{"formula": "BLa₃N₂O₃", "sg": "Pnma", "xc": "r²SCAN", "m*_DOS (electrons) [m0]": 0.67, "CB effective density of states at 300 K [cm^-3]": 1.4e+19, "splitting between the lowest and second-lowest conduction bands [eV]": 0.51, "hole effective mass [m0]": 1.9, "valence-band density-of-states effective mass [m0]": 1.8, "NV (300 K) [cm^-3]": 5.9e+19}
{"formula": "BiMn₄Se₈", "sg": "R-3m", "xc": "r2SCAN+rVV10", "magnetic moment [μ_B/atom]": 1.2}
{"formula": "KCuAsO4", "sg": "I-4", "xc": "r2SCAN + spin-orbit coupling", "μ_orb of Cu (spins ∥ c) [Bohr magnetons]": 0.096, "orbital moment of Cu for a-axis magnetisation [Bohr magnetons]": 0.040}
{"formula": "C₃STi₄", "sg": "P6₃/mmc", "xc": "r²SCAN", "NN Ti–C separation [Å]": 2.10, "NN Ti–S separation [Å]": 2.51}
{"formula": "BaNi₂Si₂", "sg": "P4/nmm", "xc": "r²SCAN", "colour parameter L*": 76, "a* (CIELAB colour)": -2, "b*": 7, "CIE 1976 a,b chroma": 8}
{"formula": "rhombohedral CaO₄U", "xc": "r²SCAN", "r2SCAN gap without SOC [eV]": 2.51}
{"formula": "GeLaPt₃", "sg": "I4mm", "xc": "r²SCAN", "NN Pt–Ge separation [Å]": 2.40, "NN La–Pt separation [Å]": 3.06}
{"formula": "Fe₃Ta₂V", "sg": "P6₃/mmc", "xc": "r²SCAN", "DOS at EF with SOC [per eV per atom]": 0.59, "E_coh (SOC) [eV atom⁻¹]": 5.72}